{"formula": "amorphous InGaZnO4 surface with 6.9 OH groups per nm²", "case": "band of the Ga-O stretch of OH bonded to Ga (one mode per cell) at the reacting site after the step O-H* + O-AlCl2* → (O)2AlCl* + HCl (earlier: AlCl3 monomer binds at O-H and loses Cl as HCl), cell area 1.2 nm²", "xc": "r2SCAN+rVV10", "remark": "such values missed their lab check in r2SCAN+rVV10; one small patch, and a learned potential made the glass; other bonds also changed, which the equation doesn't show; the product may have lower forms", "vibrational frequency in the harmonic approximation [1/cm]": 681, "harmonic band position after H → D exchange [1/cm]": 681}
{"formula": "β-carborundum", "case": "Rh-for-Si substitution (Rh_{Si}), 3C polytype, charge 0, spin 1/2, about C3v symmetry, nucleus: C with 4 Si at 1.89 Å, 5.68 Å from the atom with the most spin", "xc": "hybrid DFT (HSE06)", "¹³C Fermi contact term a [MHz]": 4.74, "dipolar ¹³C hyperfine coupling constant T (A∥ = a_iso + 2T) [MHz]": 0.09, "spin density integrated over the atom's Voronoi cell [electrons]": 0.001, "PAW-sphere s spin population of the atom [electrons]": 0.001}